First-principles data

Compound & Space group & Functional & Remark & ω$_{max}$(Γ) [cm^-1] \\
\hline
BaCu$_4$Pt & No. 187 & PBEsol & without LO-TO splitting & 233 \\